Calculated properties

Ti$_{2}$Se$_{3}$Te in P3m1, trigonal, +1% biaxial strain in the (0001) plane, other dimensions held | PBE+D3(BJ) | density of states at the Fermi level: 0.491 states/eV per atom | energy relative to the unstrained cell: 1.494 meV/atom | mean in-plane stress, positive in tension: 1.246 GPa
SnGe in R-3m, rhombohedral | rev-vdW-DF2 | density of states at the Fermi level: 0.183 states/eV per atom | shear modulus (Hill average): 20.04 GPa | Young's modulus (Hill average): 51.55 GPa | elastic constant C11: 65.21 GPa | elastic constant C12: 28.49 GPa | elastic constant C13: 24.16 GPa